Computed values

According to SevenNet-l3i5 (machine-learned potential), HgZn4S2Se3 [R3m, #160] has a bulk modulus B of 59 GPa.
According to sX-LDA, CaIn2As [P4/mmm, #123] has an electronic DOS in a window of about ±0.2 eV centered on the Fermi energy of 0.354 states/eV per atom and an average v_F of 8.892 10⁵ m/s.